First-principles data

We ran HLE17 on TiWS₂Se₂ (P3̄m1) and found that its average DOS within approximately ±0.4 eV of the Fermi level is 0.348 states/eV per atom. We ran PBEsol on SbInF₆ (R3̄) (remark: doubtful: it relaxed to a cell whose proportions differ from the given one's by over 8%) and found that its formation energy per atom is -2.36 eV/atom.